LiB$_{4}$ (Cmmm) / r2SCAN / volume: 9.3 Å^3/atom
MnN (P4/mmm) / r2SCAN / modulus of rigidity (G): 76 GPa / Young's modulus of elasticity: 189 GPa
scheelite-type NaBiW$_{2}$O$_{8}$ (I-4) / r2SCAN / modulus of rigidity (G): 32 GPa / Young's modulus of elasticity: 85 GPa
SrTe2O7 (P31) / HSE06 / calculated lowest direct bandgap: 1.86 eV